DFT results

Compound	Symmetry	Method	Remark	Result
Tb2HgO4	C2/m	r2SCANh	4f levels left out	theoretical smallest direct gap 3.64 eV
ScV<sub>2</sub>O<sub>6</sub>	P-1	r2SCAN+U	-	volume 11 Å³ per atom
MgCdGe<sub>2</sub>As<sub>4</sub>	I-4	r2SCAN+rVV10	-	magnetization M 0.0 μ_B/atom
CsAu<sub>2</sub>Sn<sub>2</sub>	I4/mmm	r²SCAN	-	magnetization M 0.0 μ_B/atom
Ca<sub>2</sub>SnGeN<sub>4</sub>	I-42m	HSE06	-	theoretical bandgap 1.7 eV
Li<sub>2</sub>EuSiSe<sub>4</sub>	I-42m	r²SCAN	-	bulk elastic modulus 39 GPa
α-GeSe	-	perturbation theory (r2SCAN)	-	high-frequency dielectric constant used as input to AMSET 12.7
ordered Hg<sub>0.8</sub>Zn<sub>0.2</sub>Te	R3m	HSE06	without spin-orbit coupling	theoretical bandgap 0.2 eV
AsS<sub>2</sub>	C2	r²SCAN	-	theoretical bandgap 2.0 eV
CuZn<sub>2</sub>InS<sub>4</sub>	Pmn2<sub>1</sub>	r²SCAN	-	modulus of elasticity in shear 31 GPa; elastic modulus 82 GPa
(1 1 1) Mg<sub>3</sub>HfIr<sub>4</sub> surface	P4/mmm	r²SCAN	-	work function 4.1 eV
ZnMoO4	P2/c	r²SCAN	-	ε<sub>∞</sub> (r2SCAN) 5.46